Computed values

β′-ZnAg [Pm-3m] by r2SCAN meta-GGA => N(E) within ~0.2 eV of EF 0.233 states/eV per atom, average vF 14.69 10⁵ m/s
tetragonal TiWNi2 [P4/mmm] by DFT (PBEsol) => N(E) within ~0.2 eV of EF 0.946 states/eV per atom, average vF 2.941 10⁵ m/s, near-EF spin polarization 0.21 %, maximum spin magnetic moment on a single atom 0.147 μ_B
rhombohedral PdPt [R-3m] by WC => N(E) within ~0.2 eV of EF 1.761 states/eV per atom, average vF 3.615 10⁵ m/s
trigonal NbSiC2 [P3m1], +1.2% biaxial strain in the (11-20) plane by DFT (PBE) => N(E) within ~0.2 eV of EF 0.263 states/eV per atom, strain energy Es 4.452 meV per atom, direction-averaged in-plane stress σip (positive for tension) 4.770 GPa
NbZrTaO6 [P3m1] by MS2 => N(E) within ~0.2 eV of EF 0.805 states/eV per atom
trigonal HfTiVN3 [P3m1], +0.8% biaxial strain in the (10-10) plane by AM05 => N(E) within ~0.2 eV of EF 0.481 states/eV per atom, strain energy Es 2.172 meV per atom, direction-averaged in-plane stress σip (positive for tension) 4.383 GPa
rhombohedral CoZnTe2 [R-3m] by r2SCAN meta-GGA => N(E) within ~0.2 eV of EF 0.446 states/eV per atom, average vF 5.296 10⁵ m/s
AgIn [R-3m] by LDA+SOC => N(E) within ~0.2 eV of EF 0.371 states/eV per atom